First-principles data

Formula & Space group & System & Method & Result \\
\hline
PtNiSi$_2$ & P4mm & - & PBE & density of states within about 0.2 eV of the Fermi level 0.261 states/eV per atom; mean Fermi velocity 5.706 10⁵ m/s \\
ordered W$_{0.5}$Mo$_{0.5}$S$_{1.75}$Se$_{0.25}$ & Cm & - & PBE+D3(BJ) & formation energy -0.9 eV/atom \\
SnGeSiCO8 & Imm2 & - & r2SCAN & formation energy -1.7 eV/atom \\
NaAlSi & P4/nmm & - & r2SCAN & density of states within about 0.2 eV of the Fermi level 0.106 states/eV per atom \\
PbMgSeTe & P3m1 & external pressure of 4.5 GPa & PBEsol & hole mass (harmonic mean over directions) 0.393 m_e \\
tetragonal Mo$_5$Si$_3$ & I4/mcm & +1% biaxial strain in (001), no Poisson relaxation & MACE-MPA-0 (machine-learned potential) & energy relative to the unstrained cell 6.013 meV/atom; mean in-plane stress, positive in tension 6.524 GPa \\
AlBN$_2$ & P3m1 & - & PBE+D3(BJ) & lattice constant a 2.696 Å; lattice constant c 21.07 Å; density 2.472 g/cm³; mean distance to the nearest neighbour 1.686 Å; shortest distance from B to its first shell of neighbours 1.556 Å; longest distance from B to its first shell of neighbours 1.585 Å \\
BaSnHf2O6 & Amm2 & - & PBE0@PBE & calculated band gap 5.2 eV \\
wurtzite MgO & - & +1.6% [0001] uniaxial strain & rigid-ion Morse (force field) & energy relative to the unstrained cell 0.410 meV/atom; uniaxial stress, positive in tension 0.758 GPa \\
ordered W$_{0.5}$Mo$_{0.5}$GeSi & Cm & +2.4% biaxial strain in (010), no Poisson relaxation & PET-OMAD-S (machine-learned potential) & energy relative to the unstrained cell 22.83 meV/atom; mean in-plane stress, positive in tension 10.17 GPa \\
OsNi$_2$GaO$_6$ & P2$_1$/c & - & PBE+U & formation energy -1.4 eV/atom \\
ordered AlTe$_{0.25}$Se$_{0.5}$S$_{0.25}$ & P3m1 & shear strain of +0.75% between the [1$\bar{1}$00] and [0001] directions & PBE+D3(BJ) & mean distance to the nearest neighbour 2.472 Å; shortest distance from Se to its first shell of neighbours 2.463 Å; longest distance from Se to its first shell of neighbours 2.465 Å \\